First-principles data

Crystal  System  Method  Remark  IR intensity per cell summed over both in-plane directions [km/mol]
α-cristobalite SiO2(101) slab bearing 4.9 single silanols (≡Si-OH) per square nanometer of surface  band of the O-H stretch of hydrogen-bonded OH bonded to Si (the highest in wavenumber of 4 such; one mode per cell) at the reacting site before the step Si-O-H* + HfCl4 → Si-O-HfCl3* + HCl (earlier: SiCl4 binds at O-H and loses Cl as HCl, then H2O replaces the grafted group's Cl with OH, releasing HCl (three times)), in-plane cell area of 1.6 nm²  DFT-PBEsol  not checked against measurements; rough, from few k-points  470